crystal & space group & system & functional & remark & result \\
\hline
h-BN & P63/mmc & Be on B's site next to C on N's site, at the measured lattice, charge 0, spin 1, about C2v symmetry, nucleus: N with 3 B at 1.44 to 1.46 Å, 2.4 Å from the atom with the most spin, mean of 2 alike & r2SCAN on HSE06 geometries & the ground state is unsure; in a test radical the isotropic part was over 25% off the all-electron value & ¹⁴N Fermi contact hyperfine constant 8.18 MHz; dipolar hyperfine coupling T of ¹⁴N (A∥ = A_iso + 2T) -1.31 MHz \\
otherwise H-passivated (110) surface of Si & - & band of the antisymmetric deformation of CH3 bonded to Si (2 modes per cell) at the reacting site before the step SiH2CH3* → SiH* + CH4(g) (at two bonded surface atoms (Si-SiH2CH3 and Si-H)), cell area 1.3 nm² & rev-vdW-DF2 & not checked against measurements & infrared band strength per cell for out-of-plane polarisation 0.8 km/mol \\